Computed values

Calculations on the band of the bend of OH bonded to Hf (one mode per cell) at the reacting site after the step Hf-O-H* + ZnEt2 → Hf-O-ZnEt* + C2H6 (earlier: HfCl4 binds at O-H and loses Cl as HCl, then H2O replaces the grafted group's Cl with OH, releasing HCl (three times)) on α-cristobalite SiO2(101) with a single-silanol density of 4.9 nm⁻² (1.6 nm² per periodic cell) with r2SCAN+rVV10 (remark: the product may have lower forms; less sure, as it couples to atoms that were held) yield a share of the named motion in the band of 40 %.